Calculated properties

LAK on r²SCAN geometries run on CdTe (F-43m) with Sb on 3.12% of the Te sites (4.5×10²⁰ cm⁻³), periodic array of neutral dopants, at the undoped r2SCAN+rVV10 lattice, no spin-orbit coupling (remark: the same calculation in HSE06 missed its lab check; the mass is rough, as the band is strongly mixed) finished: hole optical effective mass = 0.629 mₑ, unscreened plasma frequency = 0.995 eV
HSE06 on r²SCAN geometries run on amorphous InZnO_x (In/Zn = 2/1), O atom (bonded to 3 In and 1 Zn; 3.20 Å from the defect) at an O vacancy with one H 3.1 Å away (charge -1; as H on metal; the missing O was bonded to 3 In; the metals nearest to the vacant site are In at 1.5 Å, In at 2.1 Å, In at 2.4 Å, Zn at 2.4 Å and In at 3.6 Å) (remark: such values missed their lab check; a learned potential made the glass; it may ionize in a larger cell; metals trap two of the electrons, and in HSE06 such forms are almost never as stable as charge +1; includes a lasting rearrangement of the glass) finished: ¹⁷O quadrupolar coupling constant C_Q = -3.56 MHz
transition-state theory on r²SCAN+rVV10 run on Si₂₈B₆P₄O₇₅ glass (a borophosphosilicate with Si, B and P in the atomic proportions 14:3:2), reaction Si-O + H2S → Si-SH + H-O of one molecule with one Si-O bond, at one 1.66 Å bond picked for a low transition state, with the attacked Si bonded to 4 O, and the leaving O to 1 P and 1 Si at an angle of 123° to the bond (remark: not checked against measurements; the glass is a bond-switching model; other bonds change too; may be several orders of magnitude too high; includes a lasting rearrangement of the glass; no tunnelling or back reaction) finished: log10 of the rate in s⁻¹, normalized per bond, at the equilibrium gas loading for 1 bar and 25 °C = -13.1
transition-state theory on RPBE//r²SCAN+rVV10 run on sphalerite-type ZnS(110), clean surface, etch step Br2(g) → Br (on 1 S) + Br (on 2 Zn) (Br2 breaking its Br-Br bond), 1.22 nm² cell (remark: not checked against measurements; a lower path may exist) finished: log10(rate/s⁻¹) per free site, from the gas at 1 Torr and 600 °C = -0.4